First-principles data

Compound; Space group; Method; Result
ZnAl6SiN8; Pm; DFT (PBE); "wavenumber of the lowest-lying optical phonon at the Brillouin zone centre (negative if imaginary) 166.2 1/cm; orientationally averaged electronic relative permittivity εr,∞ 4.744"
InGaAsSb; R3m; MACE-MPA-0 (machine-learned potential); wavenumber of the lowest-lying optical phonon at the Brillouin zone centre (negative if imaginary) 43.85 1/cm